First-principles data

r2SCAN+rVV10 run on clean Si(001)-(2×1) surface, reaction AsH3(g) → AsH2* + H* (dissociative adsorption; AsH2 goes to the Si atom and H to the C atom) at the two atoms of one dimer (bare Si and bare C), 2.36 nm² cell finished: d(As–Si) at the TS (bond formed) = 2.42 Å, d(H–C) at the TS (bond formed) = 1.88 Å, TS bond length of the As–H bond that is cleaved = 1.60 Å, lower bound on ν_imag at the transition state = 1022 cm-1